aqueous [Sn(C2O4)(OH)2]²⁻, distorted seesaw, singlet, ligand bound by 2 carboxyl O; ligand, in any protonation state: oxalate | ωB97M-V/SMD//B3LYP-D4 with no outer waters | WBI_min(Sn–O_carboxyl): 0.16 | maximum bond order (Wiberg) between Sn and a coordinated carboxyl O: 0.34 | smallest Wiberg bond order among the Sn–OH bonds: 0.54 | Sn–OH Wiberg bond order (highest value): 0.59